At the r2SCAN level, a neutral Si-on-Pd antisite in MnP-type PdSi (space group Pnma) (32-atom cell, Si-rich) shows a formation energy E_f of 2.01 eV.
At the LDA level, a neutral native N interstitial (N_i) in HfTi3N4 (space group R-3m) (relative to the pure elements, supercell of 32 atoms) (remark: doubtful: it includes the strain energy of another functional's geometry) shows a formation energy E_f of 2.98 eV.
According to LAK, a neutral Mg-site vacancy (V_Mg) in perovskite potassium trifluoromagnesate (space group Pm-3m) (relative to the pure elements, supercell of 40 atoms) (remark: doubtful: it includes the strain energy of another functional's geometry) has a formation energy E_f of 14.29 eV.
According to r2SCAN, neutral Li at an interstitial site (Li_i) in cassiterite (tin(IV) oxide) (in the oxygen-rich limit, using a cell of 24 atoms) (remark: doubtful: it includes the strain energy of another functional's geometry) has a formation energy E_f of -0.57 eV.
At the LAK level, a neutral Pd antisite on the Ge site (Pd_Ge) in SrPd2Ge2 (space group I4/mmm) (relative to the pure elements, supercell of 25 atoms) (remark: doubtful: it includes the strain energy of another functional's geometry) shows a formation energy E_f of 0.21 eV.
According to r2SCAN, a neutral O-site vacancy (V_O) (next to 2 Al and 1 Ta) in alumotantite (aluminum orthotantalate) (relative to the pure elements, supercell of 48 atoms) has a formation energy E_f of 7.25 eV.
At the PBEsol level, a neutral As antisite on the In site (As_In) in ZB indium monoarsenide (in the arsenic-rich limit, using a cell of 32 atoms) shows a formation energy E_f of 1.25 eV.
According to PBEsol, a neutral Cu antisite on the Al site (Cu_Al) in AuCuAl4 (space group I422) (relative to the pure elements, supercell of 24 atoms) has a formation energy E_f of 0.57 eV.
At the rSCAN level, a neutral native O interstitial (O_i) in sodium chromium oxide (NaCrO2) (space group C2/m) (relative to the pure elements, supercell of 32 atoms) (remark: doubtful: it includes the strain energy of another functional's geometry) shows a formation energy E_f of 2.41 eV.
According to PET-OMat-S (machine-learned potential), a neutral native N interstitial (N_i) in Sc3AlIn2N6 (space group P31m) (relative to the pure elements, supercell of 36 atoms) has a formation energy E_f of 3.13 eV.
According to PBEsol, a neutral Zn-site vacancy (V_Zn) (site 3 of 4) in MgCdZn4O6 (space group P3m1) (relative to the pure elements, supercell of 36 atoms) (remark: doubtful: it includes the strain energy of another functional's geometry) has a formation energy E_f of 5.46 eV.
At the LDA level, a neutral K-site vacancy (V_K) in KBe2BO3F2 (space group R32) (relative to the pure elements, supercell of 36 atoms) (remark: doubtful: it includes the strain energy of another functional's geometry) shows a formation energy E_f of 6.77 eV.
At the PBE level, a neutral Si-site vacancy (V_Si) (site 1 of 2) in GeSi5N8 (space group I-4) (relative to the pure elements, supercell of 28 atoms) shows a formation energy E_f of 10.12 eV.
According to PBE, a neutral native N interstitial (N_i) in ZrTiN2 (space group P3m1) (relative to the pure elements, supercell of 36 atoms) has a formation energy E_f of 3.08 eV.
At the r2SCAN level, a neutral Ga antisite on the Bi site (Ga_Bi) in zinc blende gallium bismide (in the gallium-rich limit, using a cell of 32 atoms) shows a formation energy E_f of 0.50 eV.
At the PET-MAD-S 1.6 (machine-learned potential) level, a neutral Ca vacancy in CaAg (space group Cmcm) (24-atom cell, Ag-rich) shows a formation energy E_f of 1.33 eV.